WC run on FeRh2Zn (space group No. 123) finished: net magnetic moment = 1.10 μB per atom
DFT (LDA) run on KLa2MnO5 (space group No. 71), 120° spiral spin structure finished: net magnetic moment = 0.00 μB per atom
SCAN run on HfCr2TiN2 (space group Pm) (remark: doubtful) finished: net magnetic moment = 0.36 μB per atom
PBEsol+SOC run on Ba2NdRuO6 (space group Fm-3m) (remark: doubtful: the run may have ended in a false, metastable or unconverged electronic or spin state) finished: net magnetic moment = 0.12 μB per atom
DFT-PBEsol run on Ti3VCrN5 (space group No. 160), (0001) biaxial strain, ε = +2% finished: net magnetic moment = 0.19 μB per atom
DFT-PBEsol run on Er2Zr2O7 (space group No. 12) finished: net magnetic moment = 0.55 μB per atom
HISS run on NpB2C (space group No. 166) finished: net magnetic moment = 0.84 μB per atom
DFT-PBEsol run on IrCo4Ni2 (space group R3m) finished: net magnetic moment = 1.13 μB per atom
LDA+U run on Ba2GaFe3O8 (space group No. 143) (remark: not the ground state) finished: net magnetic moment = 1.07 μB per atom
DFT (LDA) run on Mg6MnAs2 (space group P-62m), +1.5% uniaxial strain along [0001], other dimensions held finished: net magnetic moment = 0.38 μB per atom
DFT-r2SCAN run on FePt3Pd3 (space group Cm) finished: net magnetic moment = 0.73 μB per atom
r2SCAN+rVV10 run on FeCoF6 (space group No. 148) finished: net magnetic moment = 0.12 μB per atom